DFT results

| Compound | Space group | Case | Functional | Remark | Result |
|---|---|---|---|---|---|
| MnFe8 | R-3 | (22-43) surface | r2SCAN | - | E_vac − E_F 3.75 eV |
| HfTe5 | Cmcm | - | Meep, on r²SCAN | - | polarization extinction ratio (PER) of the wire grid at 365 nm 22.3 dB; TM transmittance of the wire-grid polarizer at 365 nm 66 % |
| pyrite-type GeO2 | - | wavelength: 248, thickness: 2000, diameter: 50, bias: 3, gap: HSE06, bands: semilocal, electron mobility: 190 | HSE06, with r²SCAN's spin-orbit correction | with an input set by hand | calculated bandgap of the photodiode absorber 3.14 eV |
| Sr3CdO4 | Pm-3m | - | HSE06 | - | calculated smallest valence-to-conduction band separation at the same k-point 2.17 eV |
| Mg2ZnSeS2 | Cmc21 | - | r²SCAN+rVV10 | - | crystallographic density D_x 3.16 g cm⁻³; energy above the convex hull of competing phases 55 meV atom⁻¹; atomisation energy per atom 3.72 eV atom⁻¹ |
| ZrZnN2(2 1 0) surface | Pna21, orthorhombic | - | r2SCAN | perhaps lowered by a distortion | surface energy per unit area 1.61 J m⁻² |
| AlReGe | P4/nmm, tetragonal | carriers: holes | a thermal average over PBEsol's bands (fitted to HSE06's, with spin-orbit coupling) | - | HSE06 hole conductivity mass m*_cond 0.355 m₀ |
| GaCaGe | P63/mmc, hexagonal | - | PBEsol | - | magnetic moment 0.00 μB/atom |
| SnPd5Mg2(0 4 1) surface | Pbam, orthorhombic | - | r2SCAN | - | surface energy per unit area 1.31 J m⁻² |
| InZn2AgSe4 | Pmn21, orthorhombic | gap: HSE06, wavelength: 1550, thickness: 500 | r²SCAN+rVV10 | - | calculated Kane energy at the minimum direct band gap 2.69 eV |
| Al2Zn3Ag4 | P-1, triclinic | - | G0W0@r²SCAN | - | hot-electron lifetime at 2 eV (G0W0) 18.6 fs; single-shot GW inelastic MFP of excited electrons at 2 eV 17.2 nm; single-shot GW inelastic MFP of excited electrons at 5 eV 3.89 nm; G0W0 hole lifetime at 2 eV 15.9 fs; inelastic mean free path (IMFP) of 2 eV holes from G₀W₀ 16.7 nm |
| MnCo2Ge | Fm-3m, cubic | j: 0.0, double counting: fixed, bands: r2scan, kelvin: 600 | r²SCAN+DMFT at 600 K with J = 0 eV and a fixed double counting | - | change in resistivity ρ on lowering the assumed scattering rate from Γ to Γ/10 52 % |